Ir in Fm-3m, cleavage through a sheet of Rh on Ir sites in the (111) plane, 3.91 Rh per nm² or 1 per 4 primitive cells of the plane, neutral cell, cut between atomic planes 2.22 Å apart
functional: DFT (r2SCAN)
remark: this method missed its lab check
segregation energy per Rh atom from the bulk to the relaxed fracture surface (negative for an embrittler): -0.02 eV
relative shift of the relaxed separation work from the pure-crystal value: -0.3 %